Computed values

RPBE run on Si_2O≡Si dangling bond near the Si(001)/Al2O3 interface, 0.6 Å into the Si from interface 2, the lower (001) face of Si against Al2O3, total charge 0, reaction: Si-F + H2O → Si-OH + HF (remark: one path at one site in one model; an end point may not be fully relaxed; the path dips below its end; not checked against measurements) finished: energy of the final configuration relative to an isolated uncharged passivated centre and one H2O molecule in vacuum = 1.25 eV